At the scalar-relativistic MP2 level, an isolated pair of neutral Ar and Cr atoms (lowest electronic state found, head-on collision, by centre-of-mass energy) (remark: not checked against measurements; less sure, as one determinant describes the pair poorly) shows an internuclear separation at closest approach for E = 10 eV of 1.543 angstrom.

According to ωB97M-V/SMD//B3LYP-D4, Si–N bond cleavage by aqueous HF2⁻ in the silicon nitride cluster model Si(NH2)2F-NHSiH3 (explicit solvation by 3 further H2O, 1 mol dm⁻³ etchant, by an associative mechanism) (remark: this method missed its lab check) has an Int3 adduct free energy vs. free reactants (25 °C) of 1.0 kJ/mol, a Gibbs free energy of the fourth transition state (H transfer) relative to the separated reactants at 25 °C of 15.1 kJ/mol, a ΔG_IM4 relative to the sum of the isolated reactants (adduct, T = 25 °C) of 13.8 kJ/mol, a Gibbs free energy at 25 °C of the fifth transition structure (breaking Si–N bond) referenced to the infinitely separated reactants of 17.0 kJ/mol and a Gibbs free energy of the product complex relative to the separated reactants at 25 °C of -47.5 kJ/mol.